{"compound": "Sc2Mn3Al", "space_group": "R-3m", "method": "HSEsol", "density of states within about 0.4 eV of the Fermi level [states/eV per atom]": 0.526}
{"compound": "tetragonal Mo4Cr", "space_group": "I4/m", "method": "TM", "density of states within about 0.4 eV of the Fermi level [states/eV per atom]": 0.709}
{"compound": "InN", "observed": "band gap = 0.7 eV (approximate)", "method": "HSE06", "theoretical widest gap near the Fermi level [eV]": 0.693, "theoretical gap between filled and empty levels [eV]": 0.693}
{"compound": "rhombohedral Sc2GeS", "space_group": "R-3m", "system": "(10-10) surface, 5.4 Å thick layer", "method": "HSE06", "remark": "doubtful: it includes the strain energy of another functional's geometry", "surface energy [J/m²]": 1.60}
{"compound": "tetragonal Zr2Co2Sn", "space_group": "P4/mbm", "method": "r2SCAN", "volume [Å³ per atom]": 16.8}
{"compound": "monoclinic Rb2H2Te", "space_group": "C2/c", "system": "(010) surface, 8.9 Å thick layer", "method": "HSE06", "ionization potential [eV]": 3.99}
{"compound": "trigonal Rh2Au3Zn4", "space_group": "P-3m1", "system": "(10-10) surface, 14.8 Å thick layer", "method": "r2SCAN", "density of states within about 0.2 eV of the Fermi level [states/eV per atom]": 0.328}
{"compound": "tetragonal CsKTaBr4I2", "space_group": "I-4m2", "method": "TM", "density of states within about 0.4 eV of the Fermi level [states/eV per atom]": 0.720}
{"compound": "RuPdAs", "space_group": "F-43m", "method": "MS-B86bl", "density of states within about 0.4 eV of the Fermi level [states/eV per atom]": 0.521}
{"compound": "monoclinic Ba2SrIn2As3P", "space_group": "Cm", "method": "HSE06", "energy of mixing from Ba2SrIn2As4 and Ba2SrIn2P4 in the C2/m structure [meV/atom]": 5.722}
{"compound": "monoclinic VSn2S2Se4", "space_group": "Cm", "system": "ultrathin sheet, N = 2 layers", "method": "rVV10", "net moment [μB per atom]": 0.08}
{"compound": "triclinic Ca5Ge3O11", "space_group": "P-1", "system": "Sn(Ge) defect (site 2 of 3), 1 of 6 replaced", "method": "MACE-MPA-0 (machine-learned potential)", "substitution energy [eV]": 1.49}
{"compound": "cubic ZrCoNiSn", "space_group": "F-43m", "method": "MACE-MPA-0 (machine-learned potential)", "bulk modulus [GPa]": 155}
{"compound": "Zr3TiN4", "space_group": "I4/mmm", "system": "(100) surface, 11.2 Å film", "method": "PBEsol", "theoretical band gap [eV]": 0.00}
{"compound": "tetragonal FeAuZn", "space_group": "P4/nmm", "system": "Mo(Fe) defect, 1 of 8 replaced", "method": "HSE06", "substitution energy [eV]": 0.96}
{"compound": "tetragonal Ba2Pd4Zn3Ga", "space_group": "P-4m2", "method": "r2SCAN", "density of states within about 0.4 eV of the Fermi level [states/eV per atom]": 0.423}
{"compound": "monoclinic CrRu2", "space_group": "C2/m", "system": "(100) surface, 13.9 Å thick layer", "method": "HSE06", "theoretical band gap [eV]": 0.00}
{"compound": "tetragonal La2PtN2", "space_group": "I4/mmm", "system": "(001) surface, 12.6 Å thick layer", "method": "vdW-DF-cx", "remark": "doubtful: it includes the strain energy of another functional's geometry", "surface energy [J/m²]": 1.68}
{"compound": "monoclinic In3GaAl4N2P6", "space_group": "Cm", "method": "MACE-MPA-0 (machine-learned potential)", "bulk modulus [GPa]": 81}
{"compound": "rhombohedral Al3B2As5", "space_group": "R3m", "system": "V(B)^0 defect (site 1 of 2), supercell size: 70 atoms", "method": "r2SCAN", "remark": "doubtful: the cells may differ in a second way, such as a distortion that only some of them made, so their differences needn't come from the stated change", "mean outward shift of the defect site's first shell of neighbours [Å]": 0.080, "largest shift of a host atom [Å]": 0.555}
{"compound": "tetragonal YGeS", "space_group": "I4/mmm", "system": "In(Ge) defect, 1 of 10 replaced", "method": "PET-MAD-S 1.6 (machine-learned potential)", "substitution energy [eV]": 0.31}
{"compound": "MgCdHgS3", "system": "(010) thin film, t_film ≈ 8 Å, surface ∥ parent {100}_tet, Te replacing the outermost S", "method": "r2SCAN", "theoretical band gap [eV]": 1.01}
{"compound": "monoclinic Pt2Pd2Sn", "space_group": "C2/m", "method": "HSE06", "density of states within about 0.2 eV of the Fermi level [states/eV per atom]": 0.401}
{"compound": "Nb4InC2O", "space_group": "P-6m2", "system": "neutral In vacancy, 32-atom cell", "method": "PBEsol", "density of states within about 0.4 eV of the Fermi level [states/eV per atom]": 0.424}
{"compound": "tetragonal AuAg2Sn", "space_group": "I-4m2", "system": "Cd(Au) defect, 1 of 8 replaced", "method": "BEEF-vdW", "density of states within about 0.4 eV of the Fermi level [states/eV per atom]": 0.313}
{"compound": "rhombohedral Ba3W2O9", "space_group": "R-3c", "system": "Na(Ba) defect, 1 of 6 replaced", "method": "DD-RSH-CAM", "theoretical gap between filled and empty levels [eV]": 4.438, "net spin moment of the cell [μB]": 1, "largest spin moment on one atom [μB]": 0.849}
{"compound": "CoPt2Ni", "space_group": "Cm", "system": "Cu substituting for Ni (site 3 of 3), 1 in 12", "method": "BEEF-vdW", "remark": "doubtful: it includes the strain energy of another functional's geometry", "substitution energy [eV]": -0.05}
{"compound": "Ti2W5C3N4", "space_group": "P3m1", "system": "P substituting for N (site 2 of 4), 8.33% P", "method": "r2SCAN", "lattice constant a [Å]": 2.915, "lattice constant c [Å]": 19.88, "mean distance from the doped site to its 6 nearest neighbours [Å]": 2.327, "change in volume per atom [%]": 2.213}
{"compound": "monoclinic CoRhAs2S2", "space_group": "P2_1", "method": "PBEsol", "remark": "doubtful", "hole mass (harmonic mean over directions) [m_e]": 0.495}
{"compound": "hexagonal Mg3CuAl3Ge2", "space_group": "P-62m", "method": "r2SCAN-L", "density of states within about 0.2 eV of the Fermi level [states/eV per atom]": 0.298}
{"compound": "tetragonal TaWGeSi3", "space_group": "P4mm", "system": "W(Ta)^0 defect, supercell size: 24 atoms", "method": "HSE06", "density of states within about 0.4 eV of the Fermi level [states/eV per atom]": 0.191}
{"compound": "tetragonal MoPd6Zn", "space_group": "P4/mmm", "system": "Zn(Mo)^0 defect, 32-atom host supercell, chemical potentials taken from the elemental phases", "method": "HSE06", "remark": "doubtful: it includes the strain energy of another functional's geometry", "defect formation energy [eV]": -1.60}